{"formula": "interstitial H near the interface of Si2N2O on Si(001)", "case": "0.4 Å into the amorphous Si2N2O from interface 2, bonded to 1 N at charge +1, bonded to 1 N at charge -1", "xc": "TASK", "remark": "one site in one model; one charge is only metastable; the H stays a proton, with its electrons on the stack's own atoms; the same calculation in HSE06 missed its lab check", "thermodynamic transition level ε(+1/0) relative to the Si valence band maximum [eV]": 1.59, "thermodynamic transition level ε(+1/-1) relative to the Si valence band maximum [eV]": 1.15}
{"formula": "In-Ga-Zn oxide (amorphous, 3:1:1 metal atomic ratio)", "case": "O atom (bonded to 2 In and 2 Ga; 3.68 Å from the defect) at interstitial H (charge +1; as a hydroxyl; nearest metals Ga at 2.4 Å, In at 2.6 Å, In at 2.7 Å, Zn at 2.8 Å and In at 3.0 Å)", "xc": "LAK on r2SCAN geometries", "remark": "such values missed their lab check; a learned potential made the glass", "C_Q(¹⁷O) [MHz]": 2.60}
{"formula": "dissociation of adsorbed N₂H₄ into adsorbed NH₂NH and H on Rh(111) with 1.9 preadsorbed Cp ligands per nm²", "case": "slab area 1.57 × 10⁻¹⁴ cm² per cell", "xc": "RPBE//rev-vdW-DF2", "E_TS − E_IS, with the adsorbed reactant as initial state [eV]": 1.05, "activation energy of the reverse reaction from the separately adsorbed products [eV]": 1.10}
{"formula": "BP/WSSe bilayer with BP on top and WSSe ordered Se-W-S from the bottom, in AbA Ca stacking", "case": "stacking order: bottom → top, anions: uppercase, in-plane lattices: strained to match", "xc": "rev-vdW-DF2", "remark": "not checked against measurements", "electrostatic potential of the top vacuum region relative to the bottom one [mV]": -553.5, "rigid-layer compressional mode frequency [cm⁻¹]": 50.8}